Calculated properties

Q: What does transition-state theory on r2SCAN+rVV10 give for the reaction [C2H5O]* + Ru(tmm)(CO)3 → [C2H5O]Ru(tmm)(CO)2* + CO (Ru(tmm)(CO)3 = tricarbonyl(trimethylenemethane)ruthenium) at a full inhibitor layer of ethanol (bound by EtOH + OH* → C2H5O* + H2O; 5.9 per nm²) on a-HfO₂ with an OH site density of 6.7 sites/nm² (1.19 nm² cell, gas at 10 Pa) (remark: not checked against measurements; one patch of a glass that a learned potential made; with estimated vibrations)?
A: The log10 of the product desorption prefactor in s⁻¹ (250 °C) is 13.9.

Q: What does transition-state theory on r2SCAN+rVV10 give for the reaction Ge-H* + SiH4 → Ge-SiH3* + H2 on Ge(100) (2×1) reconstructed surface with every dimer atom capped by one H (1.28 nm² cell, gas at 10 Pa) (remark: not checked against measurements; other bonds change too)?
A: The log10 of the product desorption prefactor in s⁻¹ (250 °C) is 11.6 and the log10 of the desorption rate constant of the gaseous product in s⁻¹ at 250 °C is 12.3.